DFT results

LAK on r²SCAN geometries run on low-density amorphous InGaZnO₄ (4.75 g/cm³), O atom (bonded to 1 Ga and 2 Zn; 2.88 Å from the defect) at an O vacancy holding one H (charge +1; as H on metal; the missing O was bonded to 2 In and 1 Ga; nearest metals Ga at 1.7 Å, In at 2.0 Å, In at 2.4 Å, Ga at 3.3 Å and Zn at 3.8 Å) (remark: such values missed their lab check; a learned potential made the glass) finished: ¹⁷O quadrupolar coupling constant C_Q = 4.34 MHz